Simulation summary

Q: What does r2SCAN+D4 give for a sheet of Bi4InSbTe9 in Cm (1 layer) (remark: doubtful)?
A: The E_vac − E_CBM is 4.60 eV.

Q: What does DFT (PBE) give for the (010) facet of ordered ZnS0.5Se0.25Te0.25 in #8 (thickness t = 4.0 Å)?
A: The E_vac − E_CBM is 3.26 eV.

Q: What does LAK give for the (10-10) facet of 2H-aluminum phosphide (thickness t = 10.0 Å)?
A: The E_vac − E_CBM is 3.67 eV.

Q: What does r2SCAN meta-GGA give for the (11-20) surface of Cd3S2Te in P-3m1 (8.0 Å film)?
A: The E_vac − E_CBM is 4.59 eV.

Q: What does PBE0@PBE give for the (100) facet of ordered Si0.5Ge0.5 in #119 (film thickness: 5.9 Å, termination: H)?
A: The E_vac − E_CBM is 2.63 eV.

Q: What does HSE06@PBE give for a two-dimensional structure of beta-zirconium diiodide (2-layer-thick film) (remark: doubtful: the result may have an error that comes from the set-up or the analysis)?
A: The E_vac − E_CBM is 3.33 eV.

Task: estimate the DFT (PBE) result for the (11-20) facet of ordered In0.5Ga0.5Bi in #156 (thickness t = 7.0 Å).
Answer: E_vac − E_CBM 4.09 eV

Q: What does r2SCAN meta-GGA give for the (11-20) facet of GaInNAs in #156 (thickness t = 3.7 Å)?
A: The E_vac − E_CBM is 3.76 eV.

Task: estimate the HSEsol result for a (11-20) film of TlBiTe2 (about 11 Å thick, with Lu for the outermost Bi).
Answer: E_vac − E_CBM 3.95 eV

Q: What does DFT (PBE) give for the (010) facet of ordered Sn0.5Ge0.5S0.5Te0.5 in #8 (thickness t = 6.3 Å)?
A: The E_vac − E_CBM is 4.13 eV.

Task: estimate the PBE0@PBE result for a two-dimensional structure of SnPbO2 in #129 (layer count 1) (remark: doubtful).
Answer: E_vac − E_CBM 1.25 eV

Q: What does HSE06@PBE give for the (11-20) facet of ordered Sn0.5Ge0.5S0.5Se0.5 in #160 (thickness t = 8.0 Å)?
A: The E_vac − E_CBM is 3.69 eV.

Task: estimate the SCAN result for a two-dimensional structure of ordered Sn0.5Ge0.5Se (remark: doubtful).
Answer: E_vac − E_CBM 3.73 eV

Task: estimate the DFT (PBE) result for the (100) facet of Al3N2P in #44 (thickness t = 8.4 Å).
Answer: E_vac − E_CBM 3.71 eV

Q: What does DFT (PBE) give for the (100) surface of In5As3Sb2 in Imm2 (4.5 Å film)?
A: The E_vac − E_CBM is 3.70 eV.

Task: estimate the MS2 result for the (110) facet of antifluorite lithium selenide (thickness t = 12.8 Å).
Answer: E_vac − E_CBM 1.76 eV

Task: estimate the HSE06@PBE result for the (11-20) facet of ordered ZnS0.5Se0.5 in #160 (thickness t = 3.9 Å).
Answer: E_vac − E_CBM 2.97 eV

Q: What does HSE06@PBE give for the (0001) facet of hexagonal germanium dioxide (thickness t = 9.4 Å)?
A: The E_vac − E_CBM is 4.59 eV.

Task: estimate the r2SCAN+rVV10 result for a two-dimensional structure of rucklidgeite (Bi2PbTe4) (2-layer-thick film).
Answer: E_vac − E_CBM 4.39 eV

Q: What does DFT (PBE) give for the (11-20) surface of BeTiCTe in R3m (5.0 Å film) (remark: doubtful: the cells may differ in a second way, such as a distortion that only some of them made, so their differences needn't come from the stated change)?
A: The E_vac − E_CBM is 3.96 eV.

Task: estimate the rev-vdW-DF2 result for a two-dimensional structure of Cr4S3OBr4 (remark: doubtful).
Answer: E_vac − E_CBM 5.42 eV

Q: What does PBE+D3 give for a sheet of 4H-SnS2 in P63mc (3 layers)?
A: The E_vac − E_CBM is 5.26 eV.
In experiments on SnS2 (P-3m1), the electron affinity is 4.2 eV.

Task: estimate the HSE06@PBE result for a two-dimensional structure of Sb4AsTe4Br (remark: doubtful).
Answer: E_vac − E_CBM 4.32 eV

Task: estimate the DFT (PBEsol) result for the (010) facet of ordered Cd0.5Zn0.5Se in #8 (thickness t = 4.1 Å).
Answer: E_vac − E_CBM 3.57 eV

Task: estimate the PBE0@PBE result for the (0001) facet of corundum-type indium oxide in #167 (thickness t = 9.8 Å).
Answer: E_vac − E_CBM 4.66 eV
When In2O3 (Ia-3) is measured, the electron affinity is 4.5 eV.

Task: estimate the DFT (PBEsol) result for the (010) facet of SnSi5 in #44 (film thickness: 17.8 Å, termination: H).
Answer: E_vac − E_CBM 3.84 eV

Q: What does HSE06 hybrid DFT give for a neutral Zr vacancy in a sheet of ZrS2 (36-atom cell)?
A: The E_vac − E_CBM is 4.98 eV.

Q: What does HSE06@PBE give for the (100) facet of ordered Ge0.2Si0.8 in #12 (film thickness: 11.3 Å, termination: H)?
A: The E_vac − E_CBM is 3.37 eV.

Q: What does HSE06 hybrid DFT give for a two-dimensional structure of GeBiAsSe4 (remark: doubtful)?
A: The E_vac − E_CBM is 4.73 eV.

Task: estimate the PBE+D3(BJ) result for a sheet of ZrSn3Se8 in P-3m1 (1 layer).
Answer: E_vac − E_CBM 5.70 eV

Q: What does DFT (PBE) give for the (10-10) surface of Sc2InGaO6 in P-3m1 (11.7 Å film)?
A: The E_vac − E_CBM is 3.18 eV.

Q: What does r2SCAN+D3(BJ)-ATM give for the (010) surface of TaNbO5 in P21/m (3.8 Å film)?
A: The E_vac − E_CBM is 3.82 eV.